Simulation summary

| compound | case | method | spontaneous polarization (half the charge switched along c) [μC/cm²] |
|---|---|---|---|
| Gd-doped wurtzite Al0.75Sc0.25N with Gd on 2.08% of cation sites | σ = 0, Al35Sc12GdN48 SQS (one configuration), homogeneous P reversal, wurtzite → h-BN-like → inverted wurtzite | DFT-LDA | 115.9 |